DFT results

| formula | space group | system | functional | remark | result |
|---|---|---|---|---|---|
| ZnInGaO$_4$ | R3m | selenium substitutional on oxygen (SeO), ordered structure, O site coordinated by 1 Ga and 3 Zn, neutral charge state, defect concentration 1×10²⁰ cm⁻³, directionally averaged | HSE06 (partly with r²SCAN force constants) + T-matrix and Boltzmann transport | the same calculation in r2SCAN missed its lab check; the real, disordered material conducts heat much less well; probably a little high, from the phonon mesh | decrease in the lattice contribution to the thermal conductivity at 300 K 23 %; defect contribution to the thermal resistivity at 300 K 12 m K/kW |
| the aqueous equilibrium [Hg(H2O)6]²⁺ + C3H2O4²⁻ ⇌ [Hg(C3H3O4)(OH)(H2O)2] + 3 H2O | - | ligand, in any protonation state: malonate | PBE0-D3(BJ)/SMD//B3LYP-D4 with no outer waters | the same calculation in ωB97M-V/SMD missed its lab check; the method's mean absolute error on like measurements is 8.8 log units | log10 of the complex formation constant at 25 °C 19.2 |
| isolated neutral B–Te atom pair | - | lowest state identified, atoms colliding head-on, vs. initial relative kinetic energy | scalar-relativistic MP2 | not checked against measurements | classical turning point at 1 eV 1.500 Å; classical turning point at 3 eV 1.445 Å; classical turning point at 10 eV 1.317 Å; classical turning point at 30 eV 1.123 Å; classical turning point at 100 eV 0.850 Å; classical turning point at 300 eV 0.622 Å |
| Ru-decorated Σ5 (210)[001] symmetric tilt grain boundary in bcc Mo | - | areal solute density 1.13 atoms/nm² | r²SCAN | this method missed its lab check | impurity segregation energy at its preferred segregation site, relative to its preferred site in bulk molybdenum (negative if bound) -0.97 eV |
| reaction Ir(Me-amd)* + H* → Ir* + HMe-amd* on Ir(111) | - | HMe-amd: N,N'-dimethylacetamidine, Me-amd: N,N'-dimethylacetamidinate | optB88-vdW//rev-vdW-DF2 | this method puts whole depositions too far uphill | surface reaction energy ΔE, each adsorbate in its own cell 0.48 eV |
| wet-etch step in which HF in water breaks the Sc-O bond of the Sc$_2$O$_3$ cluster model ScF$_2$(H$_2$O)-OSc(OH)$_2$(H$_2$O) | - | 1 M etchant, 3 more waters treated explicitly, bond from the metal to the incoming group forms first | ωB97M-V/SMD//B3LYP-D4 | this method missed its lab check; rough, as its top isn't a saddle; the metal has fewer neighbors than in many solids, so may react far more easily than its film; the metal may hold too few waters; ωB97M-V's barriers on metals are below measured ones; forms with a further bridge, which can be much lower, were left out | ΔG‡ at 25 °C (maximum rise in G from the reactants or any prior minimum) 52.9 kJ/mol; lg(k/s⁻¹) per bond from Eyring theory at 25 °C and c(etchant) = 1 mol/L 3.5 |
| amorphous HfO$_2$ with 6.7 OH groups/nm² | - | C atom (in C4H10Al; bonded to 2 H, C and Al; one of 2 alike) of the adsorbed product of the step O-H* + AlEt3 → O-AlEt2* + C2H6, coverage = 0.84/nm2 | PBEsol ΔSCF on r²SCAN+rVV10 geometries | its lab check passed, but had no case like this; one small patch, and a learned potential made the glass; the product may have lower forms | E$_B$(C 1s) (adsorbate-free surface E$_{vac}$ = 0, calibrated to one experimental line) 287.64 eV |
| CHCHC adsorbed on Rh(111) precovered with 4.0 C per nm² | - | 1.01 nm² cell | rev-vdW-DF2 | the layer rearranges into a higher form than its reference, and a lower one may exist | total net Bader charge summed over the adsorbate atoms -0.38 e; ΔΦ$_{ads}$ -0.52 eV; wavenumber of the stiffest harmonic adsorbate mode 3030 cm^-1 |
| HfZrO$_4$ | Pc | aluminum substitutional on hafnium complexed with an interstitial hydrogen atom ($\mathrm{Al_{Hf}}$–$\mathrm{H_{i}}$), polar orthorhombic phase, Hf and Zr in alternate (001) planes, charge -2, C1 symmetry, local vibrational mode: the 3rd highest of 3 | r²SCAN | - | fractional contribution of the defect's hydrogen atom to the kinetic energy of the mode 0.93; mode kinetic energy fraction on O at 2.28 Å from the defect's H 0.03 |
| gas-phase dissociative electron attachment e⁻ + BH2(OtBu) → BH2 + OtBu⁻ | - | - | CCSD(T)//ωB97X-D3(BJ) | not checked against measurements | E$_{th}$ (thermochemical, 0 K) 4.17 eV |
| 3R-MoS$_2$ | R3m | chlorine substitutional on sulfur (ClS), substitutional site 3a, coordination number 3 with Mo ligands, mean bond length at the site 2.40 Å | HSE06 | - | nearest-neighbour Cl–Mo distance, charge state 0 2.46 Å; off-centre displacement of the Cl atom at charge 0 0.18 Å; nearest-neighbour Cl–Mo distance, charge state -1 2.56 Å; off-centre displacement of the Cl atom at charge -1 0.16 Å |
| isolated neutral Kr–Os atom pair | - | CM-frame energies, classical scattering off the repulsive wall of the lowest electronic state found | scalar-relativistic CCSD(T) | not checked against measurements; less sure, as one determinant describes the pair poorly | transport cross section at 100 eV 5.00 Å²; transport cross section at 300 eV 3.24 Å²; transport cross section at 1000 eV 1.83 Å²; transport cross section at 3000 eV 1.01 Å² |
| zinc-blende GaAs | - | sodium substitutional on gallium (NaGa) | r²SCAN | - | Bader charge on Na for defect charge state q = -2 0.77 e |
| AlH$_2$(acac) on Cu(111) | - | acac: acetylacetonate | rev-vdW-DF2 | this method missed its lab check on binding energies; some starts fell apart, so it may be short-lived | G$_{ads}$ (harmonic), 10 Pa, 200 °C -0.07 eV; G$_{ads}$ (harmonic), 10 Pa, 300 °C 0.20 eV; G$_{ads}$ (harmonic), 10 Pa, 400 °C 0.48 eV |
| anatase TiO2 with 4 Al for Ti and 2 O vacancies in 16 formula units | - | lowest arrangement found, stress-free, space group P-1, the ideal anatase cell's axes a ≤ b, single domain at 0 K and fixed strain | LDA | the same calculation in r2SCAN+rVV10 missed its lab check; a lower form of the anatase cell exists | lowest principal static dielectric constant 14.7; intermediate principal static dielectric constant 17.2; largest principal component of the total (electronic + ionic) static dielectric tensor 22.3 |
| amorphous InGaO_x (In/Ga = 3/1) | - | O atom (neighbours Ga at 1.80 Å (which has 4 O), Ga at 1.90 Å (5 O), In at 2.04 Å (5 O); 3.96 Å from the defect) at interstitial H (charge -1; as H on metal; nearest metals Ga at 1.7 Å, In at 1.7 Å, Ga at 2.6 Å, In at 2.9 Å and In at 3.4 Å) | HSE06 ΔSCF on r²SCAN geometries | not checked against measurements; a learned potential made the glass; usually not the lowest form at this charge; includes a lasting rearrangement of the glass; without the cell's charged background, about 0.2 eV higher per unit of positive charge | O 1s chemical shift in binding energy, referenced to the average of all O sites in the defect-free film 0.03 eV |
| SiClF2 adsorbed on Si-terminated ZrSi2(021) (axes c < a < b) | - | - | rev-vdW-DF2 | - | total net Bader charge summed over the adsorbate atoms -0.51 e; work function change upon adsorption at one adsorbate per 0.92 nm² 0.21 eV; wavenumber of the stiffest harmonic adsorbate mode 889 cm^-1 |
| planar-constrained hexagonal h-AlN with 4.17% of the cations replaced by B | - | epitaxially strained to the (0001) plane of the wurtzite phase at +3% biaxial strain, single Al$_{46}$B$_2$N$_{48}$ SQS | PBEsol | the same calculation in HSE06 missed its lab check | calculated energy band gap (counting any defect levels) 3.16 eV |
| intermediate in the aqueous cleavage of the Hf-O bond of Hf(OH)3-OY(OH)2(H2O) (a cluster model of doped or mixed HfO2) by F⁻ | - | 3 further explicit waters, etchant at 1 mol/L, a path on which the metal first binds the new group; at this point: with the bond whole and a new group other than water on the metal | B3LYP-D4/C-PCM | - | Hf-O bond distance (bond to the leaving group) 2.182 Å; new-bond length d(Hf–F) 2.045 Å; angle between the newly formed bond and the leaving-group bond 84 ° |
| InP | F$\bar{4}$3m | uniaxial tension along [111] superimposed on a constant hydrostatic pressure of 8 GPa, other stress components relaxed, stress and strain relative to the hydrostatic state | RPBE | - | σ$_{true}$ at 1% tensile strain 1.10 GPa; σ$_{true}$ at 2.5% tensile strain 2.79 GPa; σ$_{true}$ at 5% tensile strain 5.60 GPa; σ$_{true}$ at 7.5% tensile strain 8.47 GPa; σ$_{true}$ at 10% tensile strain 11.2 GPa; σ$_{true}$ at 12.5% tensile strain 13.6 GPa |
| amorphous SiO2 with 1.4 free OH per nm² | - | one impact of a neutral 50 eV Ar atom, incident at 75° from the normal, on a line that passes 1.57 Å from O 0.6 Å below the top and 1.87 Å from O 0.4 Å below the top, slab at 0 K, at the moment of the greatest force on the projectile | PBEsol on r²SCAN geometries | not checked against measurements; one trajectory, not a mean; a learned potential made the glass | E$_{pot}$ − E$_{pot}$(slab at rest, projectile at ∞) 4.97 eV |
| oxidative addition reaction Ru(CO)$_3$ + CH$_3$OH → RuH(CH$_3$O)(CO)$_3$ in the gas phase | - | - | transition-state theory with Eckart tunneling on r²SCAN-D4//ωB97X-D3(BJ) | the same calculation in ωB97M-V missed its lab check on rates; overstated, as the saddle lies below the reactants; may be far slower at low pressure | log10 k at 100 °C (high-pressure limit, k in cm³ molecule⁻¹ s⁻¹) -10.5; log10 k at 200 °C (high-pressure limit, k in cm³ molecule⁻¹ s⁻¹) -11.3; log10 k at 300 °C (high-pressure limit, k in cm³ molecule⁻¹ s⁻¹) -11.8; log10 k at 400 °C (high-pressure limit, k in cm³ molecule⁻¹ s⁻¹) -12.1 |
| planar-constrained hexagonal h-AlN with 8.33% of the cations replaced by Sc | - | epitaxially strained to the (0001) plane of the wurtzite phase at -3% biaxial strain, single Al$_{44}$Sc$_4$N$_{48}$ SQS | HSE06 on r²SCAN+rVV10 geometries | this method missed its lab check | calculated energy band gap (counting any defect levels) 3.98 eV |
| monoclinic ZrO$_2$ | - | vacancy on the oxygen sublattice complexed with a vacancy on the zirconium sublattice (VO–VZr), charge -2, on the O site with 3 Zr at 2.05 to 2.16 Å, atom: Zr with 7 O at 1.94 to 2.36 Å, 3.9 Å from the defect | r²SCAN ΔSCF | such values missed their lab check, which had only other elements | Zr 3d core-electron binding energy shift (ΔCEBE) relative to the pristine lattice -0.70 eV; Zr 3d BE shift due to initial-state effects, relative to the perfect lattice -0.72 eV; screening contribution to the Zr 3d binding-energy shift with respect to the pristine crystal 0.02 eV |
| isolated neutral O–W atom pair | - | lowest state found, referenced to the free atoms | scalar-relativistic r²SCAN | not checked against measurements | interatomic potential energy U(r) at r = 0.2 Å 9271.9 eV; interatomic potential energy U(r) at r = 0.25 Å 5674.3 eV; interatomic potential energy U(r) at r = 0.3 Å 3680.8 eV; interatomic potential energy U(r) at r = 0.35 Å 2453.6 eV; interatomic potential energy U(r) at r = 0.4 Å 1685.1 eV; interatomic potential energy U(r) at r = 0.45 Å 1193.5 eV |
| unsupported MgO(100) film (NaCl structure, Fm-3m, 8 cation layers) | - | 2×2 slab, coverage of 4 HF per 35 Å² on each face | PBEsol on r²SCAN+rVV10 geometries | not checked against measurements; it may have no barrier to the lower form; sensitive to the arrangement of H; only metastable | vacuum-level difference ΔE$_{vac}$ between the two sides (absolute value) 2.26 eV |
| an O vacancy near the interface of amorphous Al2O3 on amorphous In3GaZn2O8 | - | 6.8 Å into the amorphous In3GaZn2O8 from interface 1, at a site bonded to 1 Ga + 1 In + 2 Zn | TASK | one site in one model; includes a wider rearrangement of the stack; not converged with the cell's size; an unsure charge correction; a lower structure may be missing; the same calculation in HSE06 missed its lab check | effective Hubbard correlation energy U of the defect at charge +1 0.38 eV |
| MoO2Cl2 adsorbed on hydroxylated bixbyite In2O3(111), with 3.4 bridging OH per nm² | - | coverage 0.56 per nm², intact | ωB97M-V//r²SCAN+rVV10 | not checked against measurements; a bond of the surface opens | adsorption energy, defined as E(adsorbate/surface) − E(surface) − E(free adsorbate) -2.88 eV |
| a 4-layer stack of BN in Ab Ca Ac Ca stacking | - | sites lettered from the bottom, anions in capitals | r²SCAN+rVV10 | not checked against measurements | contribution of layer 1 from the bottom to the conduction band minimum 13 %; contribution of layer 2 from the bottom to the conduction band minimum 35 %; contribution of layer 3 from the bottom to the conduction band minimum 39 %; contribution of layer 4 from the bottom to the conduction band minimum 12 % |
| Cu substituting for Al at the coincidence interface of Al-terminated θ-CuAl2(001) with two sheets of graphene | - | one antisite defect per 1.08 nm², 3:20 surface-cell match, 15° rotation, graphene strains of 3.5% and -0.4% | RPBE+D4 | not checked against measurements; an idealized interface, with no sites tried inside the graphene | solute segregation energy to the energetically preferred site from a substitutional site in bulk CuAl$_2$ (negative if bound) -0.08 eV |
| amorphous oxide with a metal composition of In:Ga:Zn = 2:2:1 | - | O atom (bonded to 2 In and 1 Ga at 1.82 to 2.29 Å), quenched, defect-free, sample ID 7 | HSE06 on r²SCAN geometries | such values missed their lab check; a learned potential made the glass | ¹⁷O quadrupolar coupling constant C_Q -4.13 MHz |
| bare TiN(100) | - | bis(ethylcyclopentadienyl)ruthenium adsorbed on a full inhibitor layer of pivalic acid (bound by tBuCOOH → C5H9O2* + ½ H2; 3.9 per nm²), 1.78 nm² cell | r²SCAN+rVV10 | not checked against measurements; its electronic state is in doubt; the reference layer relaxed to a lower form | adsorption energy of the intact molecule, negative when bound -0.54 eV |